## pristine Pt(111), surface Pt atom (bonded to 9 Pt, and to N of the adsorbate; 0.2 Å above the adsorbate-free surface's top heavy atom; one of 2 alike) beside the adsorbed product of the step SiMe3(NMe2) → SiMe3* + NMe2*, 0.94 nm⁻² coverage
r2SCAN ΔSCF on r2SCAN+rVV10 geometries results
remark: its lab check passed, but had no case like this; the program warned about the relaxation's electronic state; the product may have lower forms
Pt 4f7/2 binding energy (referenced to the Fermi level, calibrated to one measured line): 71.34 eV
platinum 4f7/2 core-electron binding energy shift (ΔCEBE) from the same level in the substrate: 0.28 eV
Pt 4f7/2 XPS shift due to initial-state effects, measured from the substrate's own peak: 0.10 eV
screening component of the substrate-referenced platinum 4f7/2 binding-energy shift: 0.18 eV

## formation of the HfCl$_{2}$⁺/NH$_{2}$⁻ ion pair in electron collisions with free HfCl$_{2}$(NH$_{2}$) molecules
ωB97M-V//ωB97X-D3(BJ) results
remark: not checked against measurements
thermochemical threshold at 0 K: 11.41 eV

## rock-salt-structured MgO with Mg-site Be substitution (12 in 16 f.u.), most favorable arrangement found, cell and ions relaxed, space group I4132, referred to pseudo-cubic axes a ≤ b ≤ c
PBEsol on r2SCAN+rVV10 geometries results
remark: not checked against measurements; the rock-salt cell is probably only metastable; the structure is a saddle, not a minimum
average a-axis dynamical effective charge of oxygen: -2.15 e
average O Born charge Z* parallel to b: -2.15 e
average Born effective charge of O along the c axis: -2.15 e

## F_O in a-InGaZnO$_{4}$, O site with Ga, Zn and In neighbors at 1.84, 1.96 and 2.19 Å in the pristine host, Fermi level at the CBM, relative to ½F$_{2}$ and ½O$_{2}$
HISS results
remark: a learned potential made the glass; not checked against measurements; one site in one model
E^f (q = +1): -0.62 eV
E^f (q = -1): 1.52 eV

## Ru-site Cl at the commensurate RuAl(110)/TiN(111) heterointerface, Ti-terminated on the TiN side, area per solute 1.64 nm², supercell with 13:21 surface cells, rotation angle 11.3°, in-plane strains in TiN of 1.7% and -1.2%
r²SCAN results
remark: not checked against measurements; an idealized interface, with no sites tried inside the TiN; the conductor would break within itself first
E$_{seg}$ at the TiN fracture surface vs. a bulk RuAl substitutional site (negative = bound): -5.98 eV

## alpha-aluminum, V$_{Al}$-mediated Cu$_{Al}$ diffusion, path: the lowest for long-range travel
RPBE results
remark: a rival form or path lies close; the same calculation in PBEsol missed its lab check
pressure derivative of the migration barrier, dE_m/dP: 4.4 Å^3
rate of change of the diffusion barrier with equibiaxial tensile strain in the (111) plane, lowest value over orientations: -36 meV/%
maximum ∂E$_{m}$/∂ε$_{biax}$ over orientations, (111) plane, tensile strain positive: -9 meV/%
min. dE_m/dε over orientations (uniaxial stress ∥ [100], tensile ε > 0): -29 meV/%
largest (most positive) strain coefficient of the migration energy among orientations, under uniaxial tension along [100]: 5 meV/%

## SiHI* dissociation to SiH* + I* at the (321) surface of molybdenum
rev-vdW-DF2 results
remark: this method missed its lab check; the saddle is mainly another motion than the bond's breaking
barrier height from the adsorbed reactant to the transition state: 0.13 eV

## silicon [P6$_{3}$/mmc, hexagonal], interstitial Na at the I3 (T2) stacking fault on (0001), net charge +1 e
r2SCAN (VASP) results
QTAIM charge q(Na) on the minimum-energy site in or adjoining the fault: 0.8 e
minimum Na–Si separation for the most stable site at or adjacent to the fault: 2.617 angstrom
QTAIM charge of Na at a site remote from the fault: 0.8 e
smallest sodium–silicon separation well away from the fault: 2.618 angstrom

## low quartz (silica), substitutional Au impurity at the Si site (Au$_{Si}$), charge -2, spin 1/2, about C1 symmetry, nucleus: O with 1 Si at 1.57 Å and 1 Au at 1.97 Å, 1.97 Å from the atom with the most spin, the lower in isotropic coupling's size of 2 such
HSE06 results
local p-channel spin population (PAW-sphere projection): 0.041 electrons

## Pd/Si-terminated Fe2P-type Pd2Si(0001) with one adsorbed Cl atom per cell, cut with its top layer 1.75 Å above the next (Pd/Si) layer, termination variant 1, 145 Å² surface cell
PBEsol + Boltzmann transport results
remark: the same calculation in r2SCAN missed its lab check on pure metals
diffuse scattering fraction 1 - p (0 for specular scattering): 0.314
thickness-normalized surface resistivity contribution, Δρ·t per surface, thick film: 16.28 μΩ cm nm
non-specular (diffuse) scattering cross section per defect: 36.7 Å²
surface-defect resistivity increase times thickness, referred to the clean surface, per 1 nm⁻² of defects: 19.01 μΩ cm nm

## formation of 2 CCC* from open-chain C6* on the Ru(10$\bar{1}$5) slab, chain-C6: a chain of bare carbon atoms
harmonic transition-state theory on optB88-vdW//rev-vdW-DF2 results
remark: the same calculation in rev-vdW-DF2 missed its lab check on barriers
decadic logarithm of the forward rate coefficient in s⁻¹ at 200 °C: 2.6
decadic logarithm of the forward rate coefficient in s⁻¹ at 300 °C: 4.5
decadic logarithm of the forward rate coefficient in s⁻¹ at 400 °C: 5.8
log10(k$_{rev}$/s⁻¹) at 300 °C, per site at unit coverages: 3.2

## rutile TiO2 with 1 Al for Ti and 1 Ta for Ti in 8 formula units, lowest arrangement found, (110) film at +2% biaxial strain, space group P1, the ideal rutile cell's axes a ≤ b
PBEsol results
remark: the same calculation in PBEsol on the r2SCAN+rVV10 structure missed its lab check; for one orientation of the dopants
high-frequency dielectric constant along a: 6.32
high-frequency dielectric constant along b: 6.32
ε^∞_cc: 7.40

## near-interface V_O in a HfO$_{2}$/SiO$_{2}$/Si(110) heterostructure, in a-HfO$_{2}$, 1.5 Å from interface 2, the first SiO$_{2}$–HfO$_{2}$ interface, 3-fold Hf-coordinated site
HISS results
remark: one site in one model; a lower structure may be missing; the same calculation in HSE06 missed its lab check
U_eff = E(q+1) + E(q−1) − 2E(q) at q = +1: 0.64 eV

## the gas-phase reaction SiCpMe3 → SiCpMe2 + Me
r2SCAN-D4//PBE0-D3(BJ) results
bond dissociation enthalpy, ΔH_298: 354.2 kJ/mol

## gas-phase reaction TeH(hmds) → Te + SiMe3(NHSiMe3), hmds: bis(trimethylsilyl)amido
ωB97M-V//PBE0-D3(BJ) results
remark: not checked against measurements; the products need a change of spin
ΔH‡ (298 K), one step: 146.2 kJ/mol
Gibbs activation energy of the one-step reaction at 298 K and 1 bar: 147 kJ/mol
Gibbs activation energy of the one-step reaction at 500 K and 1 bar: 148 kJ/mol
Gibbs activation energy of the one-step reaction at 700 K and 1 bar: 149 kJ/mol

## gas-phase dissociative ionization e⁻ + MoCp(allyl) → MoCp⁺ + allyl + 2 e⁻
ωB97M-V//ωB97X-D3(BJ) results
remark: not checked against measurements; a ground state's spin is unsure
thermochemical threshold at 0 K: 9.50 eV

## cleavage of the Si–Si bond in the Si cluster model SiH$_{2}$(SiH$_{3}$)-SiH$_{3}$ by NH$_{3}$ in water, microsolvated by 3 additional H2O, c(etchant) = 1 mol/L, direct path without an adduct
LC-ωPBE-D3(BJ)/SMD//B3LYP-D4 results
remark: this method missed its lab check
Gibbs free energy barrier at 25 °C (largest rise from the reactants or any preceding minimum): 157.4 kJ/mol
log10 of the pseudo-first-order Eyring rate constant per bond in s⁻¹ at 25 °C and 1 mol/L etchant: -14.8

## a Ge dangling bond (backed by two O and one Ge) near the interface of GeO2 on Ge(001) (model 2), 1.2 Å into the amorphous GeO2 from interface 1
HSE06 results
remark: one site in one model
integrated spin density in charge state 0: 1 μB
nearest-neighbour distance of the Ge atom (Ge–O), q = 0: 1.778 angstrom
IAO atomic charge of Ge for the defect in charge state 0: 0.86 e
largest atomic Hirshfeld spin population, on Ge, charge state 0: 0.43 μB

## gas-phase dissociative electron attachment e⁻ + RuCpCl(CO)2 → RuCpCl(CO)⁻ + CO
r2SCAN-D4//ωB97X-D3(BJ) results
remark: not checked against measurements
thermochemical threshold at 0 K: -0.05 eV

## Li$_{9}$Al$_{4}$ [C2/m, monoclinic], r2SCAN-relaxed structure, b < c < a
r2SCAN + Boltzmann transport with a constant relaxation time results
remark: this method missed its lab check on Hall coefficients for a constant mean free path; a component's sign depends on the scattering that is assumed
ordinary ⟨R$_{H}$⟩ (295 K, B → 0, orientation average): -0.254 ×10⁻¹⁰ m³/C

## S substituting for Si at the coincidence interface of B20 CoSi(001) with Ta-terminated WC-type TaN(0001), solute replacing Si, d = 1.1 Å from the interface plane, solute density 1/1.54 nm⁻², coincidence cell 8:21, twist 0°, ε(TaN) = -0.5%, -1.5%
r²SCAN results
remark: not checked against measurements; an idealized interface, with no sites tried inside the TaN; the host has moments that may be an artifact; the interface was relaxed in a higher electronic state
solute binding energy relative to a substitutional site in bulk CoSi, negative if bound: -1.17 eV

## isolated neutral Co–Tc atom pair, lowest state found, a positive value means Tc is the positive end of the dipole
scalar-relativistic r2SCAN results
dipole moment μ at an interatomic distance of 1.2 Å: 0.92 D
dipole moment μ at an interatomic distance of 1.3 Å: 1.11 D
dipole moment μ at an interatomic distance of 1.4 Å: 1.14 D
dipole moment μ at an interatomic distance of 1.5 Å: 1.66 D
dipole moment μ at an interatomic distance of 1.6 Å: 1.41 D
dipole moment μ at an interatomic distance of 1.8 Å: 0.90 D

## bare monoclinic HfO$_{2}$($\bar{1}$11), reaction SiMe3Cl → SiMe3* + Cl* (dissociative adsorption), A = 1.31 nm² per surface cell
HSE06-D3(BJ)//r2SCAN+rVV10 results
remark: not checked against measurements
energy of adsorption before reaction, with negative values for bound states: -0.99 eV
E(product) − E(separated reactants): -2.44 eV

## MoO(NH$_{2}$)(OH)* → MoO(NH$_{2}$)* + OH* on the Mo/N-terminated β-Mo$_{2}$N(001) surface
RPBE//rev-vdW-DF2 results
barrier height from the adsorbed reactant to the transition state: 0.38 eV